We ran r²SCAN on V_N-O_N in beta-trisilicon tetranitride [P6₃/m, No. 176] (charge state 0, on the N site with 3 Si neighbors at 1.73 Å and the N site with 3 Si neighbors at 1.73–1.74 Å) (remark: such values missed their lab check) and found that its N 1s BE(defective) − BE(pristine), initial state only, single atom, higher-valued of 2 kinds of site at 4.2 Å from the defect centre is -0.05 eV.